[r2SCAN] NiPtCu2 (I4/mmm) (remark: doubtful): density of states within about 0.2 eV of the Fermi energy = 0.908 states/eV per atom
[PBEsol] D022 TiAl3 (I4/mmm, tetragonal), +2% axial strain along [110] at fixed cross-section: calculated E_gap = 0.0 eV; vs lab value: unstrained TiAl3 (phase not stated): band gap 0 eV (metallic, no gap)
[LDA] TiTaGe2 (P4/mmm, tetragonal) (remark: doubtful): average electron speed at the Fermi level = 4.190 10⁵ m/s
[WC] BeZnSe2 (R3m, rhombohedral): calculated E_gap = 2.2 eV